formula	symmetry	case	method	remark	result
monoclinic La6CN2O3	C2/m	point defect F_O (site 1 of 2), x_F = 11.1%	r2SCAN+D3(BJ)-ATM	-	density of states within about 0.4 eV of the Fermi level 0.265 states/eV per atom
orthorhombic intermetallic CaAu2	Imma	point defect O_i⁰, cell size N_atoms = 24	HSE06	-	density of states within about 0.4 eV of the Fermi level 0.249 states/eV per atom
triclinic La2Cu2P3 (lanthanum copper phosphide)	P-1	point defect Sb_P (8-fold site), 1-in-12 replacement	HSE12s	-	density of states within about 0.4 eV of the Fermi level 0.056 states/eV per atom
Zr6IrTe2	P31m	-	r²SCAN	-	density of states within about 0.4 eV of the Fermi level 0.634 states/eV per atom
full-Heusler LiRhGa2	-	point defect Li_Rh⁰, cell size N_atoms = 64	HSE06	-	density of states within about 0.4 eV of the Fermi level 0.271 states/eV per atom
Hf6VCN6	I4/mmm	F substituting for N (site 1 of 3), 16.7% F	SCAN	-	density of states within about 0.4 eV of the Fermi level 0.337 states/eV per atom
Zr4AuIn3	P4/mmm	Ta substituting for Zr (next to 8 In and 4 Zr), 1 in 16	PBEsol	-	density of states within about 0.4 eV of the Fermi level 0.662 states/eV per atom
TiW2NbSe8	P-6m2	Mo substituting for W, 1 in 8	r2SCAN+rVV10	doubtful: the cells may differ in a second way, such as a distortion that only some of them made, so their differences needn't come from the stated change	density of states within about 0.4 eV of the Fermi level 0.317 states/eV per atom
tetragonal intermetallic Zr12AgAl3	P4/mmm	point defect Ag_Zr⁰ (site 2 of 5), cell size N_atoms = 32	r²SCAN	-	density of states within about 0.4 eV of the Fermi level 0.877 states/eV per atom
CsCl-type PdCu	-	point defect Si_Cu, x_Si = 25%	r2SCAN+SOC	-	density of states within about 0.4 eV of the Fermi level 0.369 states/eV per atom
orthorhombic intermetallic Pd11Au4In9	Cmmm	point defect Au_i⁰, cell size N_atoms = 48	r²SCAN	-	density of states within about 0.4 eV of the Fermi level 0.320 states/eV per atom
CsCl-type iron monosilicide	-	point defect As_Si, 1-in-16 replacement	PBEsol	-	density of states within about 0.4 eV of the Fermi level 0.622 states/eV per atom
tetragonal intermetallic TiPd2	I4/mmm	point defect Sn_Pd, 1-in-18 replacement	vdW-DF	-	density of states within about 0.4 eV of the Fermi level 0.578 states/eV per atom
GeSiC3	Cm	-	LDA	-	density of states within about 0.4 eV of the Fermi level 0.133 states/eV per atom
A15 Nb3Au	-	point defect Pb_Nb, 1-in-24 replacement	LDA	-	density of states within about 0.4 eV of the Fermi level 1.087 states/eV per atom
orthorhombic SnPbCd8Se2Te8	Cmmm	-	r²SCAN	-	density of states within about 0.4 eV of the Fermi level 0.263 states/eV per atom; energy of mixing from SnCd4SeTe4 and PbCd4SeTe4 in the I4/mmm structure -0.680 meV/atom
CoCuIn2	P4/mmm	Zn substituting for Cu, 1 in 8	r²SCAN	-	density of states within about 0.4 eV of the Fermi level 0.346 states/eV per atom; net spin moment of the cell 0.000 μB; largest spin moment on one atom 1.210 μB
CoRhPtAl4	C2/m	-	r2SCAN+rVV10	-	density of states within about 0.4 eV of the Fermi level 0.325 states/eV per atom; energy of mixing from Co2PtAl4 and Rh2PtAl4 in the R-3m structure 6.098 meV/atom
rhombohedral intermetallic Sc4IrAg3	R-3m	point defect V_Ag⁰ (next to 3 Ag, 3 Ir and 8 Sc), cell size N_atoms = 32	HSE06	-	density of states within about 0.4 eV of the Fermi level 0.529 states/eV per atom
tetragonal Ba2Au3Sn4As (barium gold tin arsenide)	P-4m2	-	r2SCAN+SOC	-	density of states within about 0.4 eV of the Fermi level 0.376 states/eV per atom
trigonal Ca6Pd2Ge (calcium palladium germanide)	P31m	point defect Ca_Pd⁰, cell size N_atoms = 27	PBEsol	-	density of states within about 0.4 eV of the Fermi level 0.681 states/eV per atom
tetragonal ordered Hf0.5Ti0.5NiCuGa	P-4m2	-	r2SCAN+SOC	-	density of states within about 0.4 eV of the Fermi level 0.421 states/eV per atom
orthorhombic MnBiO4 (manganese bismuth oxide)	Cmmm	point defect Cd_Mn, 1-in-4 replacement	OFR2	-	density of states within about 0.4 eV of the Fermi level 0.193 states/eV per atom; spin polarisation near the Fermi level 14.82 %; net spin moment of the cell 9.407 μB; largest spin moment on one atom 3.164 μB
monoclinic Si6GeSn5	Cm	point defect Si_Sn⁰ (site 4 of 5), cell size N_atoms = 36	r2SCAN+rVV10	-	density of states within about 0.4 eV of the Fermi level 0.086 states/eV per atom
CaPt3PdB	P6/mmm	Sr substituting for Ca (18-fold site), 16.7% Sr	r2SCAN+SOC	-	density of states within about 0.4 eV of the Fermi level 0.410 states/eV per atom
triclinic intermetallic LaNiCu11	P-1	-	PBEsol	-	density of states within about 0.4 eV of the Fermi level 0.375 states/eV per atom
monoclinic Ta2Nb4C3 (tantalum niobium carbide)	Cm	point defect Mo_Nb (site 4 of 4), 1-in-12 replacement	HSE03	-	density of states within about 0.4 eV of the Fermi level 0.283 states/eV per atom
tetragonal ZrNi2Si2 (zirconium nickel silicide)	I4/mmm	point defect In_Si, 1-in-10 replacement	PBEsol	-	density of states within about 0.4 eV of the Fermi level 0.631 states/eV per atom
monoclinic intermetallic RhSn4	C2/m	-	LAK	-	density of states within about 0.4 eV of the Fermi level 0.340 states/eV per atom
cubic intermetallic HfZrMoZn	F-43m	point defect H_i⁰, cell size N_atoms = 32	HSEsol	-	density of states within about 0.4 eV of the Fermi level 0.598 states/eV per atom
orthorhombic Y5Bi4Sb (yttrium bismuth antimonide)	Immm	-	HLE17	-	density of states within about 0.4 eV of the Fermi level 0.133 states/eV per atom
orthorhombic intermetallic Zr2Ti2Al3	Cmmm	-	r²SCAN	-	density of states within about 0.4 eV of the Fermi level 0.618 states/eV per atom